First-principles data

We ran r2SCAN on NdNi12B6 in Cmc2_1 and found that its heat of formation is -0.40 eV atom⁻¹.
When the lanthanum aluminum germanide La<sub>2</sub>AlGe<sub>2</sub> in C2/m is calculated with r2SCAN, the single-crystal elastic constant C11 is 129 GPa, the single-crystal elastic constant C12 is 23.8 GPa, the single-crystal elastic constant C13 is 28.3 GPa, the single-crystal elastic constant C22 is 135 GPa, the single-crystal elastic constant C23 is 55.9 GPa and the single-crystal elastic constant C33 is 125 GPa.